r²SCAN+U predicts that Na2Mn2As2O7(AsO4) in P1 (element: Na) has a mean binding energy of Na in the voids of 3.04 eV per atom, a mean voltage on filling with Na of 3.04 V, a swelling on filling with Na of 8.6 %, a Na atoms taken up per formula unit of 1 and an energy above rivals once filled with Na of 19 meV per atom.